Calculated properties

At the DFT-r2SCAN level, MnPS3 (space group C2/m) shows an atomic volume of 21.5 Å³/atom.
According to DFT-r2SCAN, V6ReIr (space group Pm-3) has an atomic volume of 13.6 Å³/atom.